Calculated properties

Compound & Symmetry & System & Method & Remark & Result & expt. \\
\hline
MgCdSn2O6 & R3 & neutral Cd-on-Mg antisite, 40-atom cell & r2SCAN & - & average nearest-neighbor outward relaxation at the defect site 0.108 Å; max. displacement of host atoms 0.163 Å & - \\
La2BiO2 & I4/mmm & - & SevenNet-l3i5 (machine-learned potential) & - & mean atomic volume 23.9 A^3/atom & - \\
ThSi2 & I41/amd & La substituting for Th, 10% La & PBEsol & - & mean density of states in a window of roughly ±0.4 eV centred on E$_{F}$ 0.666 states/eV per atom & - \\
(100) beta-GaAlO$_{3}$ surface & C2/m & 17.9 Å film & PBE & - & ionization energy 7.07 eV & - \\
Ni$_{3}$Sn$_{2}$Sb$_{2}$ & C2/m & silicon-for-antimony substitution (SiSb), under -1% of biaxial strain in the (001) plane (on the ordered crystal's own axes), 10% Si & RPBE & - & mean density of states in a window of roughly ±0.4 eV centred on E$_{F}$ 0.440 states/eV per atom & - \\
LiInO$_{2}$ & P4/nmm & neutral indium-site vacancy (VIn), under +1.5% of biaxial strain in the (001) plane (on the ordered crystal's own axes), 32-atom cell & PBE+D3(BJ) & - & average nearest-neighbor outward relaxation at the defect site 0.275 Å; max. displacement of host atoms 0.288 Å & - \\
HfZrSe$_{2}$Te$_{2}$ & P2/m & - & LDA & - & mean density of states in a window of roughly ±0.2 eV centred on E$_{F}$ 0.228 states/eV per atom & - \\
NbSiC$_{2}$ & P6$_{3}$mc & scandium-for-niobium substitution (ScNb), 1 in 8 & LDA & - & length of lattice vector a 3.174 Å; unit-cell parameter c 10.95 Å; average distance from the dopant site to its 4 nearest neighbors 2.127 Å; relative variation of the volume per atom 0.564 % & - \\
CoNiBr$_{4}$ & C2/m & freestanding sheet, 1 layer & PBE & - & highest spin magnetic moment among all atomic sites 2.457 μ_B & - \\
InCrO2Cl2 & Pmm2 & Zn substituting for Cr, 1 in 4 & rev-vdW-DF2 & - & length of lattice vector a 3.416 Å; b-axis lattice constant 3.908 Å; unit-cell parameter c 8.012 Å; average distance from the dopant site to its 4 nearest neighbors 2.260 Å; relative variation of the volume per atom 0.598 % & - \\
MoSi$_{5}$C$_{6}$ & Cm & - & GFN1-xTB (tight binding) & - & mean density of states in a window of roughly ±0.4 eV centred on E$_{F}$ 0.259 states/eV per atom & - \\
SiGe & C2/m & neutral silicon-site vacancy (VSi) (site 2 of 3), 36-atom cell, Si-rich & SevenNet-0 (machine-learned potential) & - & formation energy E$_{f}$ 2.14 eV & - \\
TiSn2S5Se & P3m1 & As substituting for S (site 2 of 5), 1 in 20 & PBE+D3(BJ) & - & length of lattice vector a 3.599 Å; unit-cell parameter c 17.43 Å; average distance from the dopant site to its 3 nearest neighbors 2.708 Å; relative variation of the volume per atom 0.233 % & - \\
Sb4Se3S3 & - & sheet & HSE06 & doubtful & ionization energy 5.51 eV & - \\
Ba$_{2}$CaPbTi$_{4}$O$_{12}$ & I4mm & - & optB88-vdW & doubtful: it includes the strain energy of another functional's geometry & mixing energy relative to BaPbTi$_{2}$O$_{6}$ and BaCaTi$_{2}$O$_{6}$ in the P4mm structure 3.064 meV/atom & - \\
Li$_{2}$PdP$_{2}$O$_{7}$ & Imma & fluorine-for-oxygen substitution (FO) (site 2 of 3), 1 in 14 & PBE0@PBE & doubtful & calculated maximum bandgap in the neighbourhood of the Fermi energy 2.112 eV & - \\
TiVS$_{2}$Se$_{2}$ & P3m1 & chlorine-for-sulfur substitution ($\mathrm{Cl_{S}}$) (next to 3 Ti), 25% Cl & r2SCAN & - & mean density of states in a window of roughly ±0.4 eV centred on E$_{F}$ 0.231 states/eV per atom; spin polarization around the Fermi energy 6.78 %; M$_{tot}$ per cell 2.821 μ_B; highest spin magnetic moment among all atomic sites 1.064 μ_B & - \\
(100) In$_{3}$NAs$_{2}$ surface & Imm2 & 4.0 Å film & PBEsol & - & calculated electronic band gap 1.55 eV & - \\
Hf2S & P63/mmc & - & PBE & - & length of lattice vector a 3.382 Å; unit-cell parameter c 11.79 Å; density 11.06 g/cm³; average nearest-neighbor distance 2.628 Å; minimum interatomic distance 2.628 Å & a = 3.37, c = 11.79 Å (anti-2Ha-NbS2 type), density = 11 g/cm³ (x-ray) \\
Ga$_{3}$AlSb$_{2}$As$_{2}$ & Pmm2 & germanium-for-arsenic substitution (GeAs) (next to 1 Al and 3 Ga), 25% Ge & r2SCAN & - & calculated maximum bandgap in the neighbourhood of the Fermi energy 0.312 eV; calculated HOMO-LUMO gap 0.000 eV & - \\
InGe$_{14}$Si$_{3}$ & P31m & middle pair & r2SCAN & doubtful: the cell, or its vacuum, may be too small for this result & binding energy E$_{b}$ of the defect pair (negative for attraction) -0.070 eV & - \\
InGaSeTe & P3m1 & - & PBE+D3(BJ) & - & length of lattice vector a 4.051 Å; unit-cell parameter c 33.12 Å; density 5.519 g/cm³; average nearest-neighbor distance 2.640 Å; average interlayer spacing 8.280 Å & - \\
(110) α-HAlO$_{2}$ surface & - & 5.5 Å film & PBE+D4 & doubtful: the cells may differ in a second way, such as a distortion that only some of them made, so their differences needn't come from the stated change & EA 3.50 eV & - \\
In$_{2}$Ga$_{6}$Se$_{5}$S$_{3}$ & P3m1 & neutral antisite indium on the sulfur sublattice (InS) (site 2 of 3), 48-atom cell & LDA & - & calculated maximum bandgap in the neighbourhood of the Fermi energy 0.237 eV; calculated HOMO-LUMO gap 0.000 eV & - \\
In$_{2}$AlGaAs$_{3}$Sb & Pm & neutral antimony-site vacancy (VSb), 32-atom cell, from the pure elements & RPBE & doubtful: it includes the strain energy of another functional's geometry & formation energy E$_{f}$ 1.06 eV & - \\
(010) Ta$_{2}$O$_{5}$ surface & Pmmn & 19.5 Å film & MACE-MPA-0 (machine-learned potential) & doubtful & surface energy 0.69 J/m^2 & - \\
Ti$_{2}$VFe$_{3}$ & P$\bar{3}$m1 & - & PBE & - & highest spin magnetic moment among all atomic sites 0.346 μ_B & - \\
In2GaAl2As5 & R3m & (11-20) surface, 8.3 Å film & PBEsol & - & ionization energy 5.12 eV & - \\
TaNbCN & R3m & chlorine-for-carbon substitution (ClC), 1 in 7 & r2SCAN & - & mean density of states in a window of roughly ±0.4 eV centred on E$_{F}$ 0.353 states/eV per atom & - \\
Al$_{3}$InP$_{2}$Sb$_{2}$ & Cm & - & HSEsol & - & calculated electronic band gap 1.48 eV & - \\
(110) zinc-blende SnC surface & F$\bar{4}$3m & 7.1 Å film, hydrogen-capped & LDA & - & ionization energy 4.67 eV & - \\
(110) TaReSi$_{4}$ surface & C2/m & 9.0 Å film & PBE & - & average nearest-neighbor distance 2.543 Å; film thickness measured between the outermost atomic centers 7.770 Å; minimum interatomic distance 2.509 Å & - \\